rhombohedral PtPdMn$_4$ intermetallic (space group R-3m) by PET-OMat-S (machine-learned potential) (remark: not the ground state; without LO-TO splitting) -> highest Γ-point phonon frequency 324 cm⁻¹
monoclinic AlBGa$_2$N$_4$ (space group Cm) by PET-MAD-S 1.6 (machine-learned potential) -> lowest zone-centre optic mode frequency (negative when imaginary) 143.3 cm⁻¹